DFT results

## MgCdSe4 in P21/c
r²SCAN+rVV10 results
formation energy per atom: -0.73 eV atom⁻¹

## MgSi₂P₂Cl₂ in R-3m, rhombohedral
r²SCAN+rVV10 results
formation energy per atom: -1.04 eV atom⁻¹

## TaCuO₃ in R-3, rhombohedral
r²SCAN+U results
formation energy per atom: -2.31 eV atom⁻¹

## BeMnB₂O₆ in R-3, rhombohedral
r²SCAN+U results
formation energy per atom: -2.32 eV atom⁻¹

## SnNb₆Te in Pm-3, cubic
r²SCAN+rVV10 results
formation energy per atom: -0.30 eV atom⁻¹

## Ra7Th(BO3)6 in R-3
r2SCAN results
formation energy per atom: -3.02 eV atom⁻¹

## SnPdLi₂ in F-43m, cubic
r²SCAN+rVV10 results
formation energy per atom: -0.58 eV atom⁻¹

## BiBaKTeO₆ in R3, rhombohedral
r2SCAN results
formation energy per atom: -1.82 eV atom⁻¹

## GaSe in Pnnm
HSE06+D3 results
formation energy per atom: -0.58 eV atom⁻¹
expt.: GaSe (phase not stated): formation enthalpy = -35 kcal/mol (298 K, combustion calorimetry)

## Be₄Hf₃ScGe₄ in P-3m1, trigonal
PBEsol results
formation energy per atom: -0.61 eV atom⁻¹

## Bi₂Po₃ in R-3m, rhombohedral
r²SCAN+rVV10 results
formation energy per atom: -0.16 eV atom⁻¹

## CsYCuTe3 in Cmcm
optB86b-vdW results
formation energy per atom: -0.97 eV atom⁻¹

## Ca₂N in R-3m, rhombohedral
vdW-DF3-opt2 results
formation energy per atom: -0.92 eV atom⁻¹

## NdN in P6₃/mmc, hexagonal
r2SCAN results
formation energy per atom: -1.52 eV atom⁻¹
expt.: NdN (NaCl type, Fm-3m): formation enthalpy = -73 kcal/mol

## Cu₂BiBS₄ in P3₁21, trigonal
r2SCAN results
formation energy per atom: -0.35 eV atom⁻¹

## α-B2O3 in P3121
r2SCAN results
formation energy per atom: -2.54 eV atom⁻¹
expt.: formation enthalpy = -1272.8 kJ/mol (α (hexagonal), single crystal)

## Dy3LuO6 in Ia-3
r2SCAN results
formation energy per atom: -3.90 eV atom⁻¹

## Sn₂Mn₃Li₃ in P4mm, tetragonal
r2SCAN results
formation energy per atom: -0.21 eV atom⁻¹

## YSe2 in P4/nmm
vdW-DF-cx results
formation energy per atom: -1.68 eV atom⁻¹

## MgRbCsGeTe₄ in C2, monoclinic
r²SCAN+rVV10 results
formation energy per atom: -0.85 eV atom⁻¹

## Zn₂CaGe₂ in I4/mmm, tetragonal
r2SCAN results
formation energy per atom: -0.37 eV atom⁻¹

## SnPd₃O₈ in Pmn2₁, orthorhombic
r2SCAN results
formation energy per atom: -0.79 eV atom⁻¹

## TiFe2BeSi2 in C2/m
r2SCAN results
formation energy per atom: -0.25 eV atom⁻¹

## PbS₂ in Pa-3, cubic
r²SCAN+rVV10 results
formation energy per atom: -0.37 eV atom⁻¹